DFT results

compound; space group; system; functional; remark; relative energy vs. the Pa3̄ polymorph [meV per atom]
CO2; P42/mnm; started as P41212; DFT-LDA; doubtful: it includes the strain energy of another functional's geometry; 6.93